DFT results

Task: estimate the r2SCAN+rVV10 result for the (10-10) surface of LuCdAsSe [P63mc, hexagonal].
Answer: ionization potential 5.20 eV

Q: What does DFT (r2SCAN) give for the (01-12) surface of Ba3Rh2O9 [R-3c]?
A: The ionization potential is 5.84 eV.

Task: estimate the DFT (r2SCAN) result for the (1 0 0) surface of Bi2MgS4 [Pnma, orthorhombic].
Answer: ionization potential 5.49 eV

Task: estimate the DFT (r2SCAN) result for the (1 0 1) surface of Li2Sr3Al2ON4 [P21/c, monoclinic].
Answer: ionization potential 2.94 eV

Task: estimate the r2SCAN+rVV10 result for the (0 0 1) surface of LiLaYTiO5Cl [P4/nmm, tetragonal].
Answer: ionization potential 7.22 eV

Task: estimate the DFT (r2SCAN) result for the (110) surface of BePdI4 [Ibam].
Answer: ionization potential 6.21 eV

Task: estimate the DFT (r2SCAN) result for the (11-3) surface of Sr2ScInO4F2 [P21/c].
Answer: ionization potential 5.76 eV

Task: estimate the r2SCAN+rVV10 result for the (1 0 2) surface of GaB3As4 [I-42m, tetragonal].
Answer: ionization potential 5.25 eV

Task: estimate the r2SCAN+rVV10 result for the (1 0 -2) surface of LiCa6Mg4ScS12 [C2, monoclinic].
Answer: ionization potential 5.33 eV

Task: estimate the r2SCAN+rVV10 result for the (111) surface of LaNbO4 [Pbcn].
Answer: ionization potential 6.97 eV

Q: What does DFT (r2SCAN) give for the (0001) surface of HfAl4C4 [P-3m1, trigonal]?
A: The ionization potential is 4.08 eV.

Q: What does DFT (r2SCAN) give for the (100) surface of SnNb8O21 [P2/c]?
A: The ionization potential is 6.47 eV.

Q: What does DFT (PBEsol) give for the (1 1 0) surface of AgMgIn2V3O12 [C2/c, monoclinic]?
A: The ionization potential is 6.44 eV.

Q: What does r2SCAN+rVV10 give for the (1 0 0) surface of Gd3NSe3 [Pnma, orthorhombic]?
A: The ionization potential is 5.19 eV.

Q: What does r2SCAN+rVV10 give for the (0 0 1) surface of Ni7AuGa16S32 [C2/m, monoclinic]?
A: The ionization potential is 4.67 eV.

Q: What does r2SCAN+U give for the (0001) surface of SrNi2V2O8 [R-3, rhombohedral]?
A: The ionization potential is 5.75 eV.